Computed values

N on O's site in amorphous In-Ga-Zn oxide (In:Ga:Zn = 2:3:1) (at an O site originally bonded to Ga at 1.87 Å, In at 2.12 Å, In at 2.14 Å) was studied in r²SCAN (remark: a learned potential made the glass; not checked against measurements, and a related check on crystals missed; a single hole may be bound too weakly; one site in one model), where its trap depth Ec − Et (+1/0) equals 0.45 eV, its trap depth Ec − Et (0/−1) equals 0.52 eV, its trap level Et − Ev (+1/0) equals 1.14 eV and its trap level Et − Ev (0/−1) equals 1.07 eV.
Within HISS, oxygen vacancy in amorphous In–Ga–Zn–O (In:Ga:Zn = 1:1:4) (mean over sites) (remark: a learned potential made the glass; not checked against measurements; some of its traps are shallow in r2SCAN, and may ionise in a larger cell) is found to have a trap depth Ec − Et (+2/0) of 0.27 eV, a (+2/0) charge transition level below the conduction band minimum, after any downhill hop in each charge state of 0.14 eV and a trap depth of ε(+2/0) below the CBM, no hop between the two charge states of 0.48 eV.
Within r²SCAN, N on O's site in amorphous InGaZnO4 (cooled at 3 K/ps) (at an O site originally bonded to Zn at 1.96 Å, Ga at 2.02 Å, In at 2.19 Å, In at 2.26 Å) (remark: a learned potential made the glass; not checked against measurements, and a related check on crystals missed; a single hole may be bound too weakly; one site in one model) is found to have a trap depth Ec − Et (+1/0) of 0.65 eV, a trap depth Ec − Et (0/−1) of 0.81 eV, a trap level Et − Ev (+1/0) of 0.70 eV and a trap level Et − Ev (0/−1) of 0.54 eV.
N on O's site in amorphous In-Zn oxide (In:Zn = 1:2) (at an O site originally bonded to Zn at 1.95 Å, Zn at 1.98 Å, In at 2.17 Å, In at 2.28 Å) was studied in HSE06 (remark: a learned potential made the glass; not checked against measurements, and a related check on crystals missed; the RPA puts such levels lower in energy; one site in one model), where its trap depth Ec − Et (+1/−1) equals 0.37 eV.
Within r²SCAN, interstitial O in amorphous In-Ga-Zn oxide (In:Ga:Zn = 3:1:1) (at a site where it rests at charge 0 as a peroxide ion, with O bonded to Ga at 1.95 Å, Zn at 2.14 Å, In at 2.30 Å, and O bonded to Zn at 2.09 Å, In at 2.26 Å, In at 2.43 Å) (remark: a learned potential made the glass; not checked against measurements, and a related check on crystals missed; the RPA puts such levels lower in energy; one site in one model; includes a lasting rearrangement of the glass) is found to have a trap depth Ec − Et (0/−2) of 0.60 eV.
one N atom replacing one O atom in amorphous In-Ga oxide (In:Ga atomic ratio 2:1) (at an O site originally bonded to Ga at 1.92 Å, Ga at 1.93 Å, In at 2.12 Å, In at 2.17 Å) was studied in DD-PBE0 (remark: a learned potential made the glass; not checked against measurements, and a related check on crystals missed; one site in one model), where its trap depth Ec − Et (+1/−1) equals 1.27 eV and its trap level Et − Ev (+1/−1) equals 2.02 eV.
an interstitial O2 molecule in amorphous Ga-Zn oxide (Ga:Zn = 2:1) (at a site beside a void where it rests at charge 0 as a triplet O2 molecule, with O bonded to no metal, and O bonded to Zn at 2.49 Å) was studied in HISS (remark: a learned potential made the glass; not checked against measurements, and a related check on crystals missed; one site in one model), where its trap depth Ec − Et (0/−2) equals 1.95 eV, its trap depth Ec − Et (0/−1) equals 2.04 eV and its trap depth Ec − Et (−1/−2) equals 1.86 eV.
Within HSE06, a-In-Ga-Zn-O (In:Ga:Zn = 1:4:1) containing an H_i defect (174-atom sample no. 2) (remark: a learned potential made the glass; not checked against measurements; the RPA puts such levels lower in energy) is found to have a +1/-1 charge-state transition level measured downward from the CBM (each charge at its preferred site, non-hydride configurations excluded at -1) of -0.55 eV and a thermodynamic (+1/-1) level measured downwards from the conduction band minimum, with the site optimized separately for each charge state of -0.16 eV.